We ran DD-PBE0 on HSE06 geometries on a Sn–Mn defect pair (Sn_Ga–Mn_Ga) in wurtzite GaN (charge +1, spin 2, about C1 symmetry, nucleus: Ga with 4 N at 1.94 to 1.95 Å, 3.12 Å from the atom with the most spin, mean of 2 alike) (remark: the isotropic part lacks core polarization) and found that its gallium-69 contact hyperfine constant is 14.7 MHz and its b(⁶⁹Ga) (axial hf term, A∥ = a + 2b) is 0.99 MHz.